Calculated properties

## ordered AlTe0.5Se0.5, free-standing 2D crystal, two monolayers stacked with a 180° twist, selenium above tellurium
HSE06@PBE results
computed minimum direct energy gap: 2.467 eV

## ordered Mg0.5Zn0.25Cd0.25Te (space group P-4m2), 1:1 superlattice
DFT (PBE) results
E_form: -0.65 eV per atom

## BaFCl (space group P4/nmm)
GW (G₀W₀@PBEsol) results
computed energy band gap: 7.90 eV

## TiPtSi (space group F-43m)
DFT-LDA results
ω_max(Γ) of the simulation cell: 299.1 cm^-1